r2SCAN+U+rVV10 predicts that vanadium(III) chloride [P-1] (T = 300 K) has a frequency at 50% cumulative lattice thermal conductivity for 100 nm grains of 62 cm⁻¹ and a frequency at 90% cumulative lattice thermal conductivity for 100 nm grains of 146 cm⁻¹.
r2SCAN+U predicts that ZnNiScO4 [C2/c] has an rms displacement of Zn along the a axis at 298 K of 0.076 Å, a root-mean-square displacement of zinc atoms along b at 298 K of 0.077 Å, a square root of the c-axis mean-square displacement (MSD) of Zn at 298 K of 0.070 Å, an rms displacement of Ni along the a axis at 298 K of 0.057 Å, a root-mean-square displacement of nickel atoms along b at 298 K of 0.058 Å and a square root of the c-axis mean-square displacement (MSD) of Ni at 298 K of 0.062 Å.
DFT (r2SCAN) gives IrP3O9 [P-1] (T = 600 K) a cubic-to-harmonic force ratio in percent at classical thermal displacements of 18, a four-phonon share of heat-carrying phonon scattering in per cent of 41 and a wave-like tunneling share of κ_L in percent of 20.
DFT (r2SCAN) gives corundum-type In2O3 [R-3c] a compressive thermal stress along a per unit temperature rise in a fixed cell at 300 K of 3.4 MPa/K, a compressive thermal stress along b per unit temperature rise in a fixed cell at 300 K of 3.4 MPa/K and a compressive thermal stress along c per unit temperature rise in a fixed cell at 300 K of 3.0 MPa/K.